First-principles data

[r2SCAN+rVV10] stibnite diantimony trisulfide, K incorporated on the Sb sublattice, Wyckoff position 4c, coordinated by 6 S at an average distance of 2.84 Å: Q_Bader(K), q = 0 = 0.79 e, Q_Bader(K), q = -2 = 0.80 e
[r2SCAN+rVV10] 1T-hafnium(IV) sulfide, interstitial K atom: Q_Bader(K), q = +1 = 0.76 e